- Mo3SiC (Cmcm), on the lattice of Ta3SiC: PBEsol mean NN distance 2.232 Å, average nearest-neighbor distance at the 2-coordinate Mo site 2.159 Å
- GaVO4 (P1), on the lattice of GaNbO4: PBEsol mean NN distance 1.763 Å, avg. 1NN shell distance (V site) 1.978 Å